First-principles data

[r²SCAN on r²SCAN+rVV10 geometries] isolated slab with 4 metal-atom layers built from bulk P42/nmc ZrO2 in the (001) orientation, orientation given for a 3.6 × 3.6 × 5.2 Å bulk cell, each surface carrying 2 adsorbed H2O per 26 Å² (remark: not checked against measurements; it may have no barrier to the lower form; only metastable): E_form from bulk monoclinic P21/c and free molecular H2O at 0 K = 92.5 meV per cation
[r²SCAN on r²SCAN+rVV10 geometries] freestanding HfO2 membrane with (201) faces and 8 cation layers, derived from the antipolar orthorhombic Pbca polymorph, orientation given for a 10.0 × 5.2 × 5.0 Å bulk cell, each surface carrying 6 adsorbed H2O per 74 Å² (remark: not checked against measurements): E_form from bulk monoclinic P21/c and free molecular H2O at 0 K = 7.6 meV per cation, E_rel of the parent crystal (reference: bulk monoclinic P21/c) = 44.1 meV per cation